crystal & case & method & remark & ¹⁷O quadrupole coupling C_Q (eQV_zz/h) [MHz] \\
\hline
amorphous InGaZnO$_{4}$ cooled from the melt at 270 K/ps & O atom (bonded to 2 In and 1 Ga; 3.30 Å from the defect) at interstitial H (charge +1; as a hydroxyl; nearest metals Zn at 2.5 Å, In at 2.8 Å, In at 2.8 Å, Ga at 3.0 Å and In at 3.1 Å) & HSE06 on r2SCAN geometries & such values missed their lab check; a learned potential made the glass & 5.18 \\